PBEsol predicts that 2H-AlN ((0001) in-plane biaxial strain of +1%) has a conduction-band effective mass of 0.29 m_e.
PBEsol predicts that tetragonal Ga₂CuLiTe₄ in I4̄, tetragonal (remark: doubtful) has a conduction-band effective mass of 0.10 m_e.
PBEsol gives tetragonal Zn₂CdSSe₂ in I4̄m2, tetragonal a conduction-band effective mass of 0.10 m_e.
PBEsol predicts that trigonal AlBPSb in P3m1, trigonal (external pressure of 6 GPa) (remark: doubtful) has a conduction-band effective mass of 0.26 m_e.